DFT results

Si(111)(2×2) + 7.8 I/nm², adsorbed on the bare adatom–rest-atom surface, reaction HI(g) → I(surface) + 1/2 H2(g), 1.53 nm² cell
functional: HSE06//r2SCAN+rVV10
remark: r2SCAN+rVV10 missed its lab check on metals; a rebuilt layer, which a real surface needn't reach
mean reaction energy between zero coverage and this coverage: -1.38 eV